Calculated properties

r²SCAN+U gives a (100)-oriented surface of iron tellurate (Fe2TeO6) (P4_2/mnm) (terminated by 3 O, with Fe2Te beneath, from the bulk band edges) an EA of 6.0 eV. r²SCAN with HSE06 band edges predicts that O vacancy in Ge3O4 (P42/mbc) (site 8g at 0.33 0.83 0.25) (remark: further charges may be stable) has a (-1/-2) CTL above the VBM of 2.31 eV and a (-1/-2) CTL below the CBM of 0.87 eV. r2SCAN meta-GGA predicts that TiMo2AlC2 (10-10) (P6_3/mmc) (terminated by 0.5 Al (out of TiAl), with Mo (out of MoC), C (out of MoC), TiAl0.5 (out of TiAl) and MoC beneath) has an E_vac − E_F of 4.1 eV. HSE06 hybrid DFT predicts that O-site F complexed with a Zr monovacancy in monoclinic zirconia (P2_1/c) (remark: the host may rearrange around F_O–v_Zr(+1); F_O–v_Zr can rearrange into a lower defect; the host may rearrange around v_Zr(0); v_Zr can rearrange into a lower defect) has an E_bind (Fermi level at the host's own trapped hole's level, isolated defects minus complex) of 0.40 eV.